DFT results

Crystal & Space group & Method & Heat of formation [eV atom⁻¹] & lab value \\
\hline
monoclinic NaBiO$_2$ & #6 & r²SCAN+rVV10 & -1.45 & - \\
monoclinic Tl$_2$O$_3$ & #12 & r2SCAN & -0.71 & Tl2O3 (Ia-3): formation enthalpy = -390.6 kJ/mol, or -0.8097 eV/atom (298 K) \\
trigonal Na$_6$O(SO$_3$)(SO$_4$) & #156 & r2SCAN & -1.76 & - \\
hexagonal TmRu$_3$B$_2$ & #191 & r2SCAN & -0.53 & - \\
orthorhombic CsPbBr$_2$Cl & #62 & r²SCAN+rVV10 & -1.59 & - \\
rhombohedral MgCoSe$_2$ & #160 & r²SCAN+rVV10 & -0.81 & - \\
wurtzite AlP & - & r2SCAN & -0.74 & AlP (cubic, F-43m): formation enthalpy = -164.4 kJ/mol (298 K) \\
orthorhombic ordered Na$_{0.5}$Li$_{0.5}$ScO$_2$ & #51 & r2SCAN & -3.13 & - \\
EuScO3 & R3c & r2SCAN & -3.46 & - \\
CdB2O4 & C2 & HSE06 & -2.12 & - \\
TcMn6Ir6 & Pmmm & r2SCAN & -0.38 & - \\
triclinic Be$_3$H$_4$ClF & #1 & HSE06 & -0.83 & - \\